r2SCAN gives zircon-type YAsO4 (I41/amd) a hole polaron level above the VBM of 1.75 eV, a self-trapping energy of the hole polaron of 0.55 eV and an O-site self-trapped hole (STH) level above the valence band edge of 1.75 eV.

r2SCAN+rVV10 predicts that LiZnAsO4 (I-4) has a hole polaron level above the VBM of 2.02 eV and a self-trapping energy of the hole polaron of 0.67 eV.

r2SCAN predicts that CsPbPS4 (Pnma) has a hole polaron level above the VBM of 1.46 eV and a self-trapping energy of the hole polaron of 0.44 eV.

r2SCAN predicts that NASICON-type KZr2(AsO4)3 has a hole polaron level above the VBM of 2.39 eV and a self-trapping energy of the hole polaron of 0.793 eV.

r2SCAN gives bismuth niobate (Cmc21) a hole polaron level above the VBM of 0.96 eV and a self-trapping energy of the hole polaron of 0.361 eV.

r2SCAN predicts that LiInSi2O6 clinopyroxene has a hole polaron level above the VBM of 2.39 eV and a self-trapping energy of the hole polaron of 0.928 eV.

r2SCAN predicts that In3Al5O12 (Ia-3d) has a hole polaron level above the VBM of 2.26 eV and a self-trapping energy of the hole polaron of 0.731 eV.

r2SCAN predicts that LaHf2F11 (Ibam) has a hole polaron level above the VBM of 4.82 eV and a self-trapping energy of the hole polaron of 2.005 eV.

r2SCAN predicts that Mg4ZnO5 (magnesium zinc oxide) (C2/m) has a hole polaron level above the VBM of 1.63 eV and a self-trapping energy of the hole polaron of 0.56 eV.

r2SCAN gives Al10Ge2O19 (Cmc21) a hole polaron level above the VBM of 2.58 eV and a self-trapping energy of the hole polaron of 1.10 eV.

r2SCAN predicts that tetragonal yttrium phosphate has a hole polaron level above the VBM of 1.70 eV and a self-trapping energy of the hole polaron of 0.526 eV.

r2SCAN gives dysprosium tantalate (P2/c) a hole polaron level above the VBM of 1.83 eV and a self-trapping energy of the hole polaron of 0.482 eV.

r2SCAN predicts that Ba2MgO3 (barium magnesium oxide) (C2/c) has a hole polaron level above the VBM of 1.55 eV and a self-trapping energy of the hole polaron of 0.549 eV.

r2SCAN+rVV10 gives Ba3Zn3(TeO6)(PO4)2 (P321) a hole polaron level above the VBM of 1.69 eV and a self-trapping energy of the hole polaron of 0.60 eV.

r2SCAN gives Ba2Ta2O7 (barium tantalum oxide) (Cmcm) a hole polaron level above the VBM of 2.65 eV and a self-trapping energy of the hole polaron of 0.93 eV.

r2SCAN+rVV10 gives NaH2As3O9 (P-1) a hole polaron level above the VBM of 2.87 eV and a self-trapping energy of the hole polaron of 1.384 eV.

r2SCAN+rVV10 gives Cs2MgTe2 (cesium magnesium telluride) (Ibam) a hole polaron level above the VBM of 0.31 eV and a self-trapping energy of the hole polaron of 0.02 eV.

r2SCAN gives pabstite (BaSnSi3O9) a hole polaron level above the VBM of 2.05 eV and a self-trapping energy of the hole polaron of 0.736 eV.

r2SCAN gives cadmium pyrovanadate (C2/m) a hole polaron level above the VBM of 1.30 eV and a self-trapping energy of the hole polaron of 0.326 eV.

r2SCAN gives Bi4MgO9 (bismuth magnesium oxide) (P2/c) a hole polaron level above the VBM of 0.75 eV and a self-trapping energy of the hole polaron of 0.261 eV.

r2SCAN predicts that SnGe2O6 (Ibam) has a hole polaron level above the VBM of 2.23 eV and a self-trapping energy of the hole polaron of 0.833 eV.

r2SCAN predicts that corundum-type Mg4Ta2O9 has a hole polaron level above the VBM of 2.28 eV, a self-trapping energy of the hole polaron of 0.86 eV and an O-site self-trapped hole (STH) level above the valence band edge of 2.28 eV.

r2SCAN gives thallium hexafluorogermanate (Fm-3m) a hole polaron level above the VBM of 3.57 eV and a self-trapping energy of the hole polaron of 1.497 eV.

r2SCAN predicts that scheelite-type thorium germanate has a hole polaron level above the VBM of 1.90 eV and a self-trapping energy of the hole polaron of 0.66 eV.